With PET-OMAD-S (machine-learned potential), we obtain for the (10-10) surface of alpha-NaS (P-62m) (17.5 Å film) a surface formation energy of 0.47 J/m^2.

In experiments on CaF2 (Fm-3m), the surface energy is 0.45 J/m² (298 K). With SevenNet-0+D3(BJ) (machine-learned potential), we obtain for the orthorhombic CaF2(010) surface (3.6 Å film) a surface formation energy of 0.57 J/m^2.

With r²SCAN, we obtain for the (010) surface of GeSn2N4 (P21/m) (8.3 Å film) a surface formation energy of 1.80 J/m^2.

Calculations on the (10-10) surface of V2AlC MAX phase (P63/mmc) (5.0 Å film) with PET-OMAD-S (machine-learned potential) yield a surface formation energy of 3.11 J/m^2.

Calculations on the (010) surface of GaAl2P3 (Imm2) (5.8 Å film) with r²SCAN (remark: doubtful: it includes the strain energy of another functional's geometry) yield a surface formation energy of 1.12 J/m^2.

Calculations on the (11-20) surface of Be3ZnS2Se2 (R3m) (7.2 Å film) with GGA-PBEsol yield a surface formation energy of 0.43 J/m^2.

With GGA-PBE, we obtain for the gamma-TiAl(110) surface (16.0 Å film) a surface formation energy of 1.64 J/m^2.

In the lab, SiO2 (phase not stated) shows a mean surface energy of 0.287 J/m². Calculations on a (001)-oriented surface of low cristobalite (SiO2) (5.2 Å film) with LDA yield a surface formation energy of 2.37 J/m^2.